| Formula | Case | Functional | Remark | Reactive adsorption energy from the gas (negative if exothermic) [eV] |
|---|---|---|---|---|
| trisilylamine adsorbed on bare bixbyite Y2O3(111) | coverage 0.52 per nm², reacted: split into Si2NH6 (on Y) and SiH3 (on O), 1 Si-N bond opened | r2SCAN+rVV10 | not checked against measurements; other products may be lower | -2.72 |
| H2 adsorbed on bare GaN(10-10) | coverage 1.01 per nm², reacted: split into H (on N) and H (on Ga), 1 H-H bond opened | ωB97M-V//r2SCAN+rVV10 | not checked against measurements; other products may be lower | -1.52 |
| GaMe3 adsorbed on bare β-Si3N4(10-10) | coverage 0.76 per nm², reacted: split into GaCH3 (on N) and 2 × CH3 (on Si), 2 Ga-C bonds opened | rev-vdW-DF2//r2SCAN+rVV10 | not checked against measurements; other products may be lower | -6.90 |